trigonal F6Ni2Sr (No. 162) (temperature: 300) was studied in hybrid DFT (HSE06), where its HSE06-BTE ratio of four-phonon to total scattering for heat-conducting modes at T = 300 K equals 7.8 % and its phonon mean free path at 50% cumulative lattice thermal conductivity at 300 K (BTE, HSE06) equals 25.4 nm.
The (10-11) surface of trigonal BiMn2O6 (No. 162) was studied in DFT (r2SCAN), where its specific surface energy equals 0.8 J/m2.
monoclinic Mg2Sb4Sr3 (No. 12) was studied in r2SCAN+rVV10 (remark: only rough, in a semimetal), where its Ep,mid/Ep,max of the three principal plasma energies equals 0.79.
Within DFT (r2SCAN), MgPdTe (F-43m) is found to have a shear elastic modulus of 24 GPa and a Young's modulus E of 66 GPa.